am-InGaZnO4 with a surface OH concentration of 6.9 per nm², N atom (bonded to H and 2 C, and to Ga of the surface; donating an H bond to O) of intact adsorbed HNMe2, coverage 0.86 × 10¹⁴ cm⁻²
functional: PBEsol ΔSCF on r²SCAN+rVV10 geometries
remark: not checked against measurements; one small patch, and a learned potential made the glass; the surface is metastable, as it has a lower form
core-level N 1s binding-energy shift (relative to N bonded to H and 2 C in gaseous HNMe2): 0.06 eV

BCl3 adsorbed on bare Ta(110), coverage 0.81 per nm², reacted: split into BCl (on Ta) and 2 × Cl (on Ta), 2 B-Cl bonds opened
functional: rev-vdW-DF2
remark: the same calculation in r2SCAN+rVV10 missed its lab check; other products may be lower
reactive adsorption energy relative to the gas-phase molecule (negative = exothermic): -4.85 eV

benzotriazole adsorbed on β-Si3N4(0001) with 6.0 NH2 and 6.0 NH per nm², coverage 0.67 × 10¹⁴ cm⁻², molecular state
functional: r²SCAN+rVV10
surface distortion energy: 0.15 eV
adsorbate strain energy (distortion/interaction analysis): 0.05 eV
interaction term of the adsorption energy, with adsorbate and surface in their deformed geometries: -0.99 eV
E_ads,nl (nonlocal dispersion part of the adsorption energy): -0.32 eV

gallium mononitride, K_i diffusion, path: the lowest for long-range travel within one plane, charge +1
functional: DFT (PBEsol)
remark: not checked against measurements
activation energy for migration: 0.42 eV
migration volume ΔVm = ∂Em/∂P: -0.1 Å3
rate of change of the diffusion barrier with equibiaxial tensile strain in the (001) plane: -100 meV/%
lower limit over orientations of the slope of hopping barrier versus tensile strain, uniaxial loading along [100]: -37 meV/%
maximum strain derivative of the migration barrier over orientations, uniaxial stress along [100] (tensile strain positive): -25 meV/%

4-atom Cu cluster on bare Si0.5Ge0.5(100), with buckled dimers (p(2×2)), most favorable adsorption geometry found, cluster unreacted with the surface
functional: DFT (PBEsol)
remark: the same calculation in r2SCAN+rVV10 missed its lab check
energy gain per atom on clustering of isolated adatoms (positive if clustering is favourable): 0.52 eV
energy per atom relative to the bulk metal: 0.63 eV
per-atom atomization energy of the supported cluster, to free atoms and the bare surface: 3.45 eV
energy to split into supported clusters of 2 and 2 atoms: 0.58 eV

orthorhombic Rh2Si (space group No. 62), point defect V_Rh
functional: DFT (r2SCAN)
remark: not checked against measurements
ΔVm along a: 2.5 Å3
effective attempt frequency ν* from the Vineyard formula, a direction: 18 THz
magnitude of the unstable-mode frequency at the saddle point along the a direction: 3.4 THz

zb-Al0.83Sc0.17N:Gd with Gd on 2.08% of cation sites, no applied stress, one SQS realization with cell contents Al39Sc8GdN48
functional: HSE06 on r²SCAN+rVV10 geometries
remark: not checked against measurements; 4f levels left out
valence-band maximum relative to that of the wurtzite phase, aligned at the anions: 0.09 eV
CBM relative to wurtzite CBM (aligned at the anions): -0.92 eV

surface-bound AlH3Cl on aluminum-terminated Al3Ti(110)
functional: rev-vdW-DF2
remark: some starts fell apart, so it may be short-lived
net atoms-in-molecules (AIM) charge of the adsorbate: -1.78 e
ΔΦ upon adsorption (1 adsorbate per 1.4 nm²): 0.36 eV
highest harmonic vibrational frequency of the adsorbate: 1306 1/cm

bond scission of adsorbed CHCHC(CC)CHCHCC that gives CCHC(CC)CHCHCC* and H* on ruthenium (0001)
functional: harmonic transition-state theory on rev-vdW-DF2
remark: this method missed its lab check on barriers
lg(k_fwd/s⁻¹) at 200 °C: 8.8
lg(k_fwd/s⁻¹) at 300 °C: 9.6
lg(k_fwd/s⁻¹) at 400 °C: 10.2
log10 kb (s⁻¹ per site, unit coverages) at 300 °C: 6.3

SiI4* dissociation to SiI3* + I* on Si-terminated RhSi(011), a MnP-type structure indexed with b < a < c
functional: r²SCAN+rVV10//rev-vdW-DF2
remark: the same calculation in rev-vdW-DF2 missed its lab check; it probably has a faster way to split; a reactant or product has no intact minimum
Ea,app (from the gas-phase reactant): -0.92 eV

clean RuO2(110) surface, surface Ru atom (bonded to 5 O; 1.4 Å below the surface's top heavy atom; one of 6 alike)
functional: r²SCAN ΔSCF on r²SCAN+rVV10 geometries
remark: its calibration, in a metal, may not carry over
Ru 3d5/2 XPS peak position on a Fermi-referenced binding-energy scale calibrated with one measured line: 280.58 eV

neutral aqueous hydrolysis of Ge(OH)2F–OGe(OH)3 (a cluster mimicking GeO2) at the Ge–O bond, +3 explicit H2O, pure H2O, associative
functional: B3LYP-D4/C-PCM
remark: this method missed its lab check
ΔG(lower → upper point) at T = 25 °C using the barrier-determining pair from ωB97M-V: 7.0 kJ mol⁻¹

CH3NH2 on a tetragonal MoSi2(110) surface terminated by both Mo and Si atoms
functional: optB88-vdW//rev-vdW-DF2
remark: the same calculation in rev-vdW-DF2 missed its lab check on binding energies
free energy of adsorption with harmonic vibrational contributions at 200 °C and 10 Pa: -0.11 eV
free energy of adsorption with harmonic vibrational contributions at 300 °C and 10 Pa: 0.13 eV
free energy of adsorption with harmonic vibrational contributions at 400 °C and 10 Pa: 0.37 eV

Zn-doped polar orthorhombic ZrO2 (Pca2₁) with Zn on 9.38% of cation sites and charge-compensating vacancies on 4.69% of O sites, zero stress, single Zr29Zn3O61 SQS, single domain, axis 1 ∥ long axis, axis 3 ∥ P (fluorite reference)
functional: r²SCAN+rVV10
clamped-ion piezoelectric stress constant e33: 0.44 C m⁻²
internal-strain contribution to the piezoelectric constant e33: -1.41 C m⁻²
C33 at fixed internal atomic coordinates: 399 GPa

a free-standing (001) film of 6 cation layers cut from tetragonal (P42/nmc) ZrO2, indexed on a 3.6 × 3.6 × 5.2 Å cell, with 1 × (3 O replaced by 2 N) on each face per 26 Å² cell
functional: r²SCAN on r²SCAN+rVV10 geometries
remark: not checked against measurements
polymorph energy of the bulk from which the slab was cut, measured from the monoclinic (P21/c) bulk: 79.8 meV per cation

CoCl2 + Br channel of gas-phase CoCl2Br dissociation
functional: r²SCAN-D4//ωB97X-D3(BJ)
remark: not checked against measurements
bond cleavage energy at 0 K: 2.03 eV